Simulation summary

CsKScBiTe4 (P2/m) by DFT (LDA) (remark: doubtful: it includes the strain energy of another functional's geometry) => energy of mixing from K2ScBiTe4 and Cs2ScBiTe4 in the P2/m structure 1.575 meV/atom